{"compound": "amorphous indium gallium oxide with an atomic In:Ga ratio of 1:5", "system": "O atom (bonded to 1 In and 3 Ga; 3.59 Å from the defect) at an O vacancy (charge +2; the missing O was bonded to 2 In and 2 Ga; nearest metals Ga at 1.7 Å, Ga at 2.2 Å, In at 2.5 Å, In at 2.9 Å and Ga at 3.1 Å)", "method": "HSE06 on r2SCAN geometries", "remark": "such values missed their lab check; a learned potential made the glass; includes a lasting rearrangement of the glass", "quadrupole coupling C_Q of ¹⁷O [MHz]": 4.31}
{"compound": "amorphous gallium zinc oxide with an atomic Ga:Zn ratio of 1:1", "system": "O atom (bonded to 1 Ga and 3 Zn; 2.94 Å from the defect) at interstitial H (charge -1; as a hydroxyl; nearest metals Ga at 2.5 Å, Ga at 2.6 Å, Zn at 2.6 Å, Zn at 2.9 Å and Zn at 3.4 Å)", "method": "HSE06 on r2SCAN geometries", "remark": "such values missed their lab check; a learned potential made the glass; metals trap two of the electrons; includes a lasting rearrangement of the glass", "quadrupole coupling C_Q of ¹⁷O [MHz]": 3.10}
{"compound": "amorphous indium gallium oxide with an atomic In:Ga ratio of 3:1", "system": "O atom (bonded to 4 In; 2.83 Å from the defect) at interstitial H (charge -1; as a hydroxyl; nearest metals Ga at 2.3 Å, In at 2.7 Å, In at 2.8 Å, In at 2.9 Å and In at 3.1 Å)", "method": "r²SCAN", "remark": "such values missed their lab check; a learned potential made the glass; metals trap two of the electrons, and in HSE06 such forms are almost never as stable as charge +1; includes a lasting rearrangement of the glass", "quadrupole coupling C_Q of ¹⁷O [MHz]": 2.47, "field-gradient asymmetry η": 0.66}
{"compound": "amorphous gallium zinc oxide with an atomic Ga:Zn ratio of 5:1", "system": "O atom (bonded to 2 Ga and 1 Zn; 3.42 Å from the defect) at an O vacancy (charge 0; the missing O was bonded to 1 Ga and 2 Zn; nearest metals Ga at 1.5 Å, Zn at 1.6 Å, Zn at 2.5 Å, Ga at 3.2 Å and Ga at 3.5 Å)", "method": "HSE06 on r2SCAN geometries", "remark": "such values missed their lab check; a learned potential made the glass", "quadrupole coupling C_Q of ¹⁷O [MHz]": 5.70}
{"compound": "amorphous InGaZnO4", "system": "O atom (bonded to 3 In and 1 Zn; 3.11 Å from the defect) at an O vacancy holding one H (charge -1; as H on metal; the missing O was bonded to 1 In and 2 Ga; nearest metals Ga at 1.7 Å, Ga at 1.8 Å, In at 2.4 Å, Zn at 2.8 Å and Zn at 3.2 Å)", "method": "LAK on r2SCAN geometries", "remark": "such values missed their lab check; a learned potential made the glass; metals trap two of the electrons, and in HSE06 such forms are almost never as stable as charge +1", "quadrupole coupling C_Q of ¹⁷O [MHz]": -2.42}
{"compound": "amorphous mixed oxide of indium, gallium and zinc in the atomic proportions 1:4:1", "system": "O atom (bonded to 2 Ga and 1 Zn at 1.84 to 2.08 Å), pristine, quenched model 4", "method": "r²SCAN", "remark": "such values missed their lab check; a learned potential made the glass", "quadrupole coupling C_Q of ¹⁷O [MHz]": 5.15, "field-gradient asymmetry η": 0.63}
{"compound": "amorphous indium gallium oxide with an atomic In:Ga ratio of 1:2", "system": "O atom (bonded to 2 In and 2 Ga; 3.95 Å from the defect) at an O vacancy (charge +2; the missing O was bonded to 2 In and 2 Ga; nearest metals Ga at 2.3 Å, In at 2.4 Å, Ga at 2.4 Å, In at 2.4 Å and Ga at 3.3 Å)", "method": "HSE06 on r2SCAN geometries", "remark": "such values missed their lab check; a learned potential made the glass", "quadrupole coupling C_Q of ¹⁷O [MHz]": -3.42}
{"compound": "amorphous mixed oxide of indium, gallium and zinc in the atomic proportions 1:3:6", "system": "O atom (bonded to 1 In, 1 Ga and 2 Zn; 3.88 Å from the defect) at an O vacancy holding one H (charge -1; as H on metal; the missing O was bonded to 1 Ga and 3 Zn; nearest metals Ga at 1.8 Å, Zn at 2.0 Å, Zn at 2.0 Å, Zn at 2.6 Å and In at 3.3 Å)", "method": "r²SCAN", "remark": "such values missed their lab check; a learned potential made the glass; it may ionize in a larger cell; metals trap two of the electrons, and in HSE06 such forms are almost never as stable as charge +1", "quadrupole coupling C_Q of ¹⁷O [MHz]": 2.72, "field-gradient asymmetry η": 0.76}
{"compound": "amorphous mixed oxide of indium, gallium and zinc in the atomic proportions 2:1:2", "system": "O atom (bonded to 1 In, 1 Ga and 1 Zn; 2.97 Å from the defect) at an O vacancy holding one H (charge +1; as H on metal; the missing O was bonded to 1 In, 1 Ga and 1 Zn; nearest metals Ga at 1.7 Å, In at 2.3 Å, Zn at 2.4 Å, In at 3.3 Å and Zn at 3.3 Å)", "method": "LAK on r2SCAN geometries", "remark": "such values missed their lab check; a learned potential made the glass", "quadrupole coupling C_Q of ¹⁷O [MHz]": 3.65}
{"compound": "amorphous indium zinc oxide with an atomic In:Zn ratio of 1:3", "system": "O atom (bonded to 1 In and 3 Zn; 3.77 Å from the defect) at two interstitial H from a split H2 (charge 0; as one H on metal and a hydroxyl; the metals nearest to either H are Zn at 1.6 Å, Zn at 1.7 Å, Zn at 2.5 Å, Zn at 2.5 Å and In at 2.7 Å)", "method": "LAK on r2SCAN geometries", "remark": "such values missed their lab check; a learned potential made the glass; includes a lasting rearrangement of the glass", "quadrupole coupling C_Q of ¹⁷O [MHz]": 5.05}
{"compound": "amorphous Ga-Zn oxide (Ga:Zn = 1:5)", "system": "O atom (bonded to 1 Ga and 3 Zn; 2.94 Å from the defect) at an O vacancy (charge +2; the missing O was bonded to 1 Ga and 3 Zn; nearest metals Zn at 2.2 Å, Zn at 2.4 Å, Zn at 2.8 Å, Ga at 2.9 Å and Ga at 3.1 Å)", "method": "LAK on r2SCAN geometries", "remark": "such values missed their lab check; a learned potential made the glass; includes a lasting rearrangement of the glass", "quadrupole coupling C_Q of ¹⁷O [MHz]": 1.99}
{"compound": "amorphous mixed oxide of indium, gallium and zinc in the atomic proportions 10:1:1", "system": "O atom (bonded to 3 In and 1 Zn; 2.67 Å from the defect) at an O vacancy (charge 0; the missing O was bonded to 2 In, 1 Ga and 1 Zn; nearest metals In at 1.4 Å, Ga at 1.7 Å, In at 2.5 Å, Zn at 2.6 Å and In at 3.5 Å)", "method": "r²SCAN", "remark": "such values missed their lab check; a learned potential made the glass", "quadrupole coupling C_Q of ¹⁷O [MHz]": -2.33, "field-gradient asymmetry η": 0.75}
{"compound": "amorphous indium gallium oxide with an atomic In:Ga ratio of 1:1", "system": "O atom (bonded to 1 In and 3 Ga; 3.27 Å from the defect) at an O vacancy with one H 3.4 Å away (charge -1; as H on metal; the missing O was bonded to 3 In and 1 Ga; the metals nearest to the vacant site are In at 1.5 Å, In at 2.0 Å, Ga at 2.2 Å, In at 3.3 Å and Ga at 3.6 Å)", "method": "HSE06 on r2SCAN geometries", "remark": "such values missed their lab check; a learned potential made the glass; metals trap two of the electrons, and in HSE06 such forms are almost never as stable as charge +1", "quadrupole coupling C_Q of ¹⁷O [MHz]": 3.59}
{"compound": "amorphous In-Zn oxide (In:Zn = 1:1)", "system": "O atom (bonded to 3 In and 2 Zn at 2.06 to 2.29 Å), defect-free, quenched sample 6", "method": "HSE06 on r2SCAN geometries", "remark": "such values missed their lab check; a learned potential made the glass", "quadrupole coupling C_Q of ¹⁷O [MHz]": 1.33}
{"compound": "amorphous In-Ga-Zn oxide (In:Ga:Zn = 2:3:1)", "system": "O atom (bonded to 4 In; 2.96 Å from the defect) at an O vacancy holding one H (charge +1; as H on metal; the missing O was bonded to 1 In and 2 Ga; nearest metals Ga at 1.8 Å, In at 1.9 Å, Ga at 2.8 Å, Ga at 3.3 Å and Ga at 3.4 Å)", "method": "r²SCAN", "remark": "such values missed their lab check; a learned potential made the glass", "quadrupole coupling C_Q of ¹⁷O [MHz]": 1.73, "field-gradient asymmetry η": 0.28}
{"compound": "amorphous mixed oxide of indium, gallium and zinc in the atomic proportions 2:1:1", "system": "O atom (bonded to 3 In and 1 Ga; 3.95 Å from the defect) at interstitial H (charge -1; as H on metal; nearest metals In at 1.8 Å, In at 1.9 Å, Zn at 2.7 Å, Zn at 3.0 Å and In at 3.2 Å)", "method": "r²SCAN", "remark": "such values missed their lab check; a learned potential made the glass; usually not the lowest form at this charge; the sign means little, as η is near 1", "quadrupole coupling C_Q of ¹⁷O [MHz]": -1.98, "field-gradient asymmetry η": 0.94}
{"compound": "amorphous In-Ga-Zn oxide (In:Ga:Zn = 1:2:1)", "system": "O atom (bonded to 2 In, 1 Ga and 1 Zn at 2.00 to 2.19 Å), defect-free, quenched sample 8", "method": "r²SCAN", "remark": "such values missed their lab check; a learned potential made the glass", "quadrupole coupling C_Q of ¹⁷O [MHz]": 1.76, "field-gradient asymmetry η": 0.79}
{"compound": "amorphous indium gallium oxide with an atomic In:Ga ratio of 2:1", "system": "O atom (bonded to 2 In and 1 Ga at 1.86 to 2.21 Å), pristine, quenched model 5", "method": "HSE06 on r2SCAN geometries", "remark": "such values missed their lab check; a learned potential made the glass; the sign means little, as η is near 1", "quadrupole coupling C_Q of ¹⁷O [MHz]": 5.61}
{"compound": "amorphous indium zinc oxide with an atomic In:Zn ratio of 5:1", "system": "O atom (bonded to 1 In and 3 Zn at 1.96 to 2.03 Å), pristine, quenched model 6", "method": "HSE06 on r2SCAN geometries", "remark": "such values missed their lab check; a learned potential made the glass", "quadrupole coupling C_Q of ¹⁷O [MHz]": 2.92}
{"compound": "amorphous Ga-Zn oxide (Ga:Zn = 1:2)", "system": "O atom (bonded to 1 Ga and 2 Zn; 3.19 Å from the defect) at an O vacancy holding two H (charge +2; as one H on metal and a hydroxyl; the missing O was bonded to 1 Ga and 3 Zn; nearest metals Ga at 1.7 Å, Zn at 2.3 Å, Zn at 2.8 Å, Zn at 3.0 Å and Zn at 3.4 Å)", "method": "LAK on r2SCAN geometries", "remark": "such values missed their lab check; a learned potential made the glass", "quadrupole coupling C_Q of ¹⁷O [MHz]": 4.25}
{"compound": "amorphous mixed oxide of indium, gallium and zinc in the atomic proportions 3:2:1", "system": "O atom (bonded to 2 In and 2 Ga; to 2 In and 1 Ga without the defect; 3.15 Å from the defect) at an O vacancy holding one H (charge -1; as H on metal; the missing O was bonded to 2 In, 1 Ga and 1 Zn; nearest metals Ga at 2.1 Å, In at 2.1 Å, Zn at 2.5 Å, In at 2.5 Å and In at 3.6 Å)", "method": "HSE06 on r2SCAN geometries", "remark": "such values missed their lab check; a learned potential made the glass; metals trap two of the electrons, and in HSE06 such forms are almost never as stable as charge +1; includes a lasting rearrangement of the glass", "quadrupole coupling C_Q of ¹⁷O [MHz]": 3.34}
{"compound": "amorphous indium zinc oxide with an atomic In:Zn ratio of 2:1", "system": "O atom (bonded to 2 In and 2 Zn; 2.74 Å from the defect) at an O vacancy with one H 4.4 Å away (charge -1; as H on metal; the missing O was bonded to 2 In and 2 Zn; the metals nearest to the vacant site are In at 1.8 Å, In at 2.0 Å, Zn at 2.2 Å, Zn at 3.2 Å and In at 3.5 Å)", "method": "HSE06 on r2SCAN geometries", "remark": "such values missed their lab check; a learned potential made the glass; the structure isn't a minimum in HSE06; it may ionize in a larger cell; metals trap two of the electrons, and in HSE06 such forms are almost never as stable as charge +1", "quadrupole coupling C_Q of ¹⁷O [MHz]": -1.74}
{"compound": "amorphous Ga-Zn oxide (Ga:Zn = 2:1)", "system": "O atom (bonded to 2 Ga and 1 Zn; 3.75 Å from the defect) at an O vacancy holding one H (charge +1; as H on metal; the missing O was bonded to 3 Ga; nearest metals Ga at 1.6 Å, Ga at 2.7 Å, Ga at 3.2 Å, Ga at 3.4 Å and Zn at 3.4 Å)", "method": "r²SCAN", "remark": "such values missed their lab check; a learned potential made the glass", "quadrupole coupling C_Q of ¹⁷O [MHz]": 5.14, "field-gradient asymmetry η": 0.33}
{"compound": "amorphous mixed oxide of indium, gallium and zinc in the atomic proportions 4:1:1", "system": "O atom (bonded to 2 In and 1 Ga; 3.92 Å from the defect) at an O vacancy (charge 0; the missing O was bonded to 4 In; nearest metals In at 1.8 Å, In at 2.0 Å, In at 2.4 Å, In at 2.7 Å and In at 3.6 Å)", "method": "HSE06 on r2SCAN geometries", "remark": "such values missed their lab check; a learned potential made the glass; it may ionize in a larger cell", "quadrupole coupling C_Q of ¹⁷O [MHz]": 3.97}
{"compound": "amorphous mixed oxide of indium, gallium and zinc in the atomic proportions 3:1:1", "system": "O atom (bonded to 4 In; 2.64 Å from the defect) at an O vacancy (charge +2; the missing O was bonded to 3 In and 1 Zn; nearest metals In at 2.5 Å, In at 2.6 Å, Zn at 2.7 Å, In at 2.9 Å and In at 3.4 Å)", "method": "HSE06 on r2SCAN geometries", "remark": "such values missed their lab check; a learned potential made the glass", "quadrupole coupling C_Q of ¹⁷O [MHz]": -1.09}
{"compound": "amorphous mixed oxide of indium, gallium and zinc in the atomic proportions 5:1:6", "system": "O atom (bonded to 1 In and 3 Zn; to 2 In and 2 Zn without the defect; 3.14 Å from the defect) at an O vacancy with one H 2.5 Å away (charge -1; as H on metal; the missing O was bonded to 2 In and 2 Zn; the metals nearest to the vacant site are In at 1.6 Å, In at 1.9 Å, In at 2.5 Å, Zn at 2.5 Å and Zn at 2.8 Å)", "method": "r²SCAN", "remark": "such values missed their lab check; a learned potential made the glass; it may ionize in a larger cell; metals trap two of the electrons, and in HSE06 such forms are almost never as stable as charge +1; includes a lasting rearrangement of the glass", "quadrupole coupling C_Q of ¹⁷O [MHz]": -1.72, "field-gradient asymmetry η": 0.69}
{"compound": "amorphous In-Zn oxide (In:Zn = 1:2)", "system": "O atom (bonded to 1 In and 3 Zn at 1.99 to 2.11 Å), defect-free, quenched sample 4", "method": "HSE06 on r2SCAN geometries", "remark": "such values missed their lab check; a learned potential made the glass; the sign means little, as η is near 1", "quadrupole coupling C_Q of ¹⁷O [MHz]": -2.80}
{"compound": "amorphous In-Ga-Zn oxide (In:Ga:Zn = 3:1:2)", "system": "O atom (bonded to 1 In and 2 Ga; 3.21 Å from the defect) at interstitial H (charge -1; as a hydroxyl; nearest metals Ga at 2.6 Å, In at 2.7 Å, In at 2.7 Å, Zn at 2.8 Å and Zn at 2.8 Å)", "method": "HSE06 on r2SCAN geometries", "remark": "such values missed their lab check; a learned potential made the glass; metals trap two of the electrons, and in HSE06 such forms are almost never as stable as charge +1; includes a lasting rearrangement of the glass", "quadrupole coupling C_Q of ¹⁷O [MHz]": 5.74}
{"compound": "amorphous mixed oxide of indium, gallium and zinc in the atomic proportions 4:2:3", "system": "O atom (bonded to 2 Ga and 1 Zn; 3.17 Å from the defect) at an O vacancy holding one H (charge -1; as H on metal; the missing O was bonded to 2 In and 2 Zn; nearest metals In at 1.7 Å, In at 2.1 Å, Zn at 2.3 Å, Zn at 2.3 Å and In at 3.2 Å)", "method": "HSE06 on r2SCAN geometries", "remark": "such values missed their lab check; a learned potential made the glass; metals trap two of the electrons, and in HSE06 such forms are almost never as stable as charge +1; the sign means little, as η is near 1", "quadrupole coupling C_Q of ¹⁷O [MHz]": -5.03}